First-principles data

Calculations on a surface O atom (bonded to 3 Hf; 3.9 Å below the adsorbate-free surface's top heavy atom) beside reacted HCl (split into Cl (on Hf) and H (on O)) on amorphous HfO₂ surface at a coverage of 6.7 OH per nm² (θ = 0.84 nm⁻²) with r²SCAN ΔSCF on r²SCAN+rVV10 geometries (remark: its lab check passed, but had no case like this; one small patch, and a learned potential made the glass; other products may be lower) yield an O 1s core-electron binding energy (CEBE) from the adsorbate-free substrate's vacuum level on a scale anchored to one measured line of 534.24 eV, a ΔBE(O 1s) vs. the substrate peak of -0.10 eV, an O 1s CLS in the initial-state approximation, relative to the substrate peak of -0.19 eV and a core-hole screening contribution to the O 1s BE shift relative to the substrate signal of 0.09 eV.